DFT results

Formula  Space group  Case  Theory  Remark  Result
wurtzite GaN  -  Mn_Ga-Sc_Ga complex, charge -1, spin 5/2, about Cs symmetry, nucleus: Ga with 4 N at 1.90 to 1.96 Å, 3.19 Å from the atom with the most spin, mean of 2 alike  HSE  the isotropic part lacks core polarization  ⁶⁹Ga A-tensor eigenvalue of least magnitude 7.84 MHz; intermediate-magnitude principal value of the ⁶⁹Ga hyperfine tensor 8.69 MHz; ⁶⁹Ga principal hyperfine coupling constant (largest in magnitude) 9.97 MHz
zincblende GaP  F4̄3m  Vac_P-Hᵢ complex, charge -1, Cs symmetry, local vibrational mode: the highest of 3, mainly a stretch of Ga-H  HSE06 at r2SCAN's lattice  rough, as the stretch pulls hard on its neighbours  harmonic vibrational frequency (64-site supercell, single k-point) 1713 cm^-1
reaction Mo(CH2CHCH2)Cp(CO)2* → MoCp(CO)2* + CH2CHCH2* on Mo(321) precovered with 10.8 NH per nm²  -  supercell area of 1.67 nm²  rev-vdW-DF2  this method missed its lab check on clean surfaces' barriers; the clean surface was searched harder than the layer; only an estimate, as no saddle converged; it binds differently on the clean surface; the clean surface's value is doubtful  ΔEa,app (covered − clean), with gas-phase reference states 5.65 eV
α-quartz SiO2(0001) with 9.7 geminal silanols per nm²  -  etch step (*O)SiF3 + HF(g) + MeOH(g) → *OH + CH3OH(g) + SiF4(g) (HF breaking the last Si-O back bond, with MeOH as the proton's relay; once the site has reacted with 1 HF), 1.44 nm² cell  HSE06-D3(BJ)//r2SCAN+rVV10 with a ωB97M-V cluster correction  not checked against measurements  total adsorption energy of the two co-adsorbed reactants (negative for exothermic adsorption) -1.27 eV; overall reaction energy (isolated reactants to isolated products) -0.19 eV; ΔE_rxn from isolated reactants to adsorbed products (before desorption) -0.77 eV; energy to remove the two co-adsorbed product molecules to the gas phase 0.58 eV
m-phase HfO₂ (P21/c) containing strontium at 6.25% and niobium at 12.5% of all cations  -  cell and ions relaxed to zero stress, single Hf₂₆Nb₄Sr₂O₆₄ SQS cell  GGA-PBEsol  -  mean static dielectric constant at fixed strain 20.3; smallest principal static relative permittivity, strain-clamped 16.1; intermediate principal value of the clamped static dielectric tensor 21.5; largest principal static εr at constant strain 23.2
bare monoclinic HfO2(001)  -  N atom (bonded to 2 C and Si, and to Hf of the surface) of intact adsorbed SiMe2(NMe2)2, coverage 0.95 per nm²  r2SCAN on r2SCAN+rVV10 geometries  the surface is metastable, as it has a lower form; a bond of the surface opens  N Bader charge (ground state) -1.49 e; q_Bader(N) with the core hole (hole charge included) -1.32 e; ΔN_Bader of the adsorbate (core-hole state minus ground state, overestimates charge transfer) 0.16
C  Fd-3m  Na on C's site, net spin 2 μB at charge +1 and 3 μB at charge 0, in a metastable form at charge +1  HSE  may be a broken-symmetry spin state  ε(+1/0) − Ev 1.44 eV; Ec − ε(+1/0) 3.86 eV
the gas-phase addition MoO2Cl2 + HCOOH → MoO(HCOO)(OH)Cl2  -  -  transition-state theory with Eckart tunneling on ωB97M-V//ωB97X-D3(BJ)  not checked against measurements; may be far slower at low pressure  log10 of the bimolecular rate constant in cm³/(molecule·s) at 100 °C (high-pressure limit) -17.4; log10 of the bimolecular rate constant in cm³/(molecule·s) at 200 °C (high-pressure limit) -16.9; log10 of the bimolecular rate constant in cm³/(molecule·s) at 300 °C (high-pressure limit) -16.6; log10 of the bimolecular rate constant in cm³/(molecule·s) at 400 °C (high-pressure limit) -16.3